Calculations on a Zn atom (bonded to 5 O at 1.86 to 2.35 Å) in gallium zinc oxide (amorphous, 1 Ga per 1 Zn) (quenched sample no. 8, free of defects) with LAK on r2SCAN geometries (remark: such values missed their lab check; a learned potential made the glass) yield a zinc-67 quadrupolar coupling C_Q of -32.3 MHz.

With LAK on r2SCAN geometries, we obtain for a Zn atom (bonded to 5 O at 2.03 to 2.17 Å) in gallium zinc oxide (amorphous, 2 Ga per 1 Zn) (quenched sample no. 3, free of defects) (remark: such values missed their lab check; a learned potential made the glass) a zinc-67 quadrupolar coupling C_Q of 18.8 MHz.